DFT results

Fe_i in rhombohedral BaTiO3 (R3m, #160) was studied in r2SCAN with HSE06 band edges (remark: a lower state may be missing; less sure for a partly filled d or f shell; the host's gap is unsure), where its ε(4+/3+) − E_v equals 0.93 eV, its E_c − ε(4+/3+) equals 3.03 eV, its ε(3+/2+) − E_v equals 2.71 eV, its E_c − ε(3+/2+) equals 1.25 eV, its ε(2+/1+) − E_v equals 3.15 eV and its E_c − ε(2+/1+) equals 0.81 eV.